- Sc2S3 (Pnma): r²SCAN enthalpy of formation -2.08 eV atom⁻¹; vs lab value: Sc2S3 (Fddd): formation enthalpy = -1171.5 kJ/mol (298 K)
- Bi2SeS2 (Pnma): r²SCAN+D4 enthalpy of formation -0.44 eV atom⁻¹
- HfScGd2CaKO8 (P-421m): r²SCAN enthalpy of formation -3.44 eV atom⁻¹
- Gd2YO3ClF2 (P-3m1): r²SCAN+rVV10 enthalpy of formation -3.95 eV atom⁻¹
- IrOsFeMn (P21/m): r²SCAN enthalpy of formation -0.13 eV atom⁻¹
- Ce15Cu2O32 (I4/mmm): r²SCAN+U enthalpy of formation -3.54 eV atom⁻¹
- YLaB2O6 (P-1): r²SCAN enthalpy of formation -3.33 eV atom⁻¹
- TiHfSr2O6 (P21/c): HSE06 enthalpy of formation -3.35 eV atom⁻¹